{"formula": "BaSr2LaPd", "sg": "P4/mmm, No. 123", "xc": "r2SCAN meta-GGA", "average volume of barium atoms by Bader partitioning [Å^3]": 54.4, "average volume of strontium atoms by Bader partitioning [Å^3]": 29.2, "average volume of lanthanum atoms by Bader partitioning [Å^3]": 58.0, "average volume of palladium atoms by Bader partitioning [Å^3]": 52.4}
{"formula": "RaMn2As2", "sg": "I4/mmm, No. 139", "xc": "r2SCAN+rVV10", "average volume of radium atoms by Bader partitioning [Å^3]": 30.6, "average volume of manganese atoms by Bader partitioning [Å^3]": 14.2, "average volume of arsenic atoms by Bader partitioning [Å^3]": 30.2}
{"formula": "Ni21Sb2P6", "sg": "Fm-3m, No. 225", "xc": "r2SCAN meta-GGA", "average volume of nickel atoms by Bader partitioning [Å^3]": 10.7, "average volume of antimony atoms by Bader partitioning [Å^3]": 18.4, "average volume of phosphorus atoms by Bader partitioning [Å^3]": 12.0}
{"formula": "SrNiCoF6", "sg": "P-31c, No. 163", "xc": "r2SCAN+U", "average volume of strontium atoms by Bader partitioning [Å^3]": 17.6, "average volume of nickel atoms by Bader partitioning [Å^3]": 8.8, "average volume of cobalt atoms by Bader partitioning [Å^3]": 9.2, "average volume of fluorine atoms by Bader partitioning [Å^3]": 15.2}
{"formula": "C11H16Cl3N5Pd", "sg": "P-1, No. 2", "xc": "r2SCAN+rVV10", "average volume of palladium atoms by Bader partitioning [Å^3]": 18.4, "average volume of carbon atoms by Bader partitioning [Å^3]": 8.8, "average volume of nitrogen atoms by Bader partitioning [Å^3]": 13.5, "average volume of hydrogen atoms by Bader partitioning [Å^3]": 5.3, "average volume of chlorine atoms by Bader partitioning [Å^3]": 29.3}
{"formula": "La2Cu2In", "sg": "Pbam, No. 55", "xc": "r2SCAN meta-GGA", "average volume of lanthanum atoms by Bader partitioning [Å^3]": 23.9, "average volume of copper atoms by Bader partitioning [Å^3]": 20.7, "average volume of indium atoms by Bader partitioning [Å^3]": 32.6}
{"formula": "Pd2PtSe4", "sg": "Imma, No. 74", "xc": "r2SCAN meta-GGA", "average volume of palladium atoms by Bader partitioning [Å^3]": 19.3, "average volume of platinum atoms by Bader partitioning [Å^3]": 17.9, "average volume of selenium atoms by Bader partitioning [Å^3]": 22.6}
{"formula": "HfZrRu", "sg": "I4mm", "xc": "r2SCAN meta-GGA", "average volume of hafnium atoms by Bader partitioning [Å^3]": 17.1, "average volume of zirconium atoms by Bader partitioning [Å^3]": 16.1, "average volume of ruthenium atoms by Bader partitioning [Å^3]": 22.6}
{"formula": "ScBe13", "sg": "Fm-3c, No. 226", "xc": "r2SCAN meta-GGA", "average volume of scandium atoms by Bader partitioning [Å^3]": 11.2, "average volume of beryllium atoms by Bader partitioning [Å^3]": 8.8}
{"formula": "C9H10N2", "sg": "P21, No. 4", "xc": "r2SCAN+rVV10", "average volume of carbon atoms by Bader partitioning [Å^3]": 10.7, "average volume of hydrogen atoms by Bader partitioning [Å^3]": 6.0, "average volume of nitrogen atoms by Bader partitioning [Å^3]": 14.7}
{"formula": "CrNb3Se6", "sg": "P1, No. 1", "xc": "r2SCAN meta-GGA", "average volume of chromium atoms by Bader partitioning [Å^3]": 11.1, "average volume of niobium atoms by Bader partitioning [Å^3]": 14.2, "average volume of selenium atoms by Bader partitioning [Å^3]": 26.1}
{"formula": "K3NaO(NO2)2", "sg": "Immm", "xc": "r2SCAN meta-GGA", "average volume of potassium atoms by Bader partitioning [Å^3]": 20.7, "average volume of sodium atoms by Bader partitioning [Å^3]": 10.6, "average volume of nitrogen atoms by Bader partitioning [Å^3]": 12.4, "average volume of oxygen atoms by Bader partitioning [Å^3]": 18.6}
{"formula": "C20H5F5", "sg": "P-1, No. 2", "xc": "r2SCAN+rVV10", "average volume of carbon atoms by Bader partitioning [Å^3]": 11.3, "average volume of hydrogen atoms by Bader partitioning [Å^3]": 6.6, "average volume of fluorine atoms by Bader partitioning [Å^3]": 15.5}
{"formula": "In2S3", "sg": "C2/m, No. 12", "xc": "r2SCAN+rVV10", "average volume of indium atoms by Bader partitioning [Å^3]": 18.6, "average volume of sulfur atoms by Bader partitioning [Å^3]": 29.8}
{"formula": "Ca2SiTe4", "sg": "Pnma, No. 62", "xc": "r2SCAN+rVV10", "average volume of calcium atoms by Bader partitioning [Å^3]": 15.1, "average volume of silicon atoms by Bader partitioning [Å^3]": 16.1, "average volume of tellurium atoms by Bader partitioning [Å^3]": 49.7}
{"formula": "Hf2TiZnN", "sg": "P4/mmm, No. 123", "xc": "r2SCAN meta-GGA", "average volume of hafnium atoms by Bader partitioning [Å^3]": 16.1, "average volume of titanium atoms by Bader partitioning [Å^3]": 12.4, "average volume of zinc atoms by Bader partitioning [Å^3]": 22.2, "average volume of nitrogen atoms by Bader partitioning [Å^3]": 11.7}